First-principles data

crystal; symmetry; method; remark; total magnetic moment per atom [μB per atom]
Ge3 La6 N2; I4/mmm; r2SCAN; -; 0.00
LaPdSn3; I4mm; r2SCAN; -; 0.00
B6 In1 Ni2 Y4; R3̄m; r2SCAN; -; 0.00
Mg1 Ni3 Si2; Imm2; r2SCAN; -; 0.00
YSF; P63/mmc; r²SCAN+D4; -; 0.00
Ruddlesden–Popper Sr₃V₂O₇; I4/mmm; r2SCAN; the magnetic order is undecided; 0.17
P4 Th1 Y3; Cmmm; r2SCAN; -; 0.00
RbIF4; I4/mcm; r²SCAN+rVV10; -; 0.00
Au1 B1 Pt3; P6̄2m; r2SCAN; -; 0.00
Ag2 Cd1 S1 Si1 Te3; P1; HSE06+D3; -; 0.00
Bi4 La5 Te1; Immm; r²SCAN+rVV10; -; 0.00
Al1 Ge3 Ni4; Cm; r2SCAN; -; 0.00
orthorhombic scandium tungstate; -; r2SCAN; -; 0.00
Au1 Ca1 Ga1; Pnma; r2SCAN; -; 0.00
Al1 Ba1 Pd2; Pmmn; r2SCAN; -; 0.00
α-Ga2O3; R-3c; r²SCAN+rVV10; -; 0.00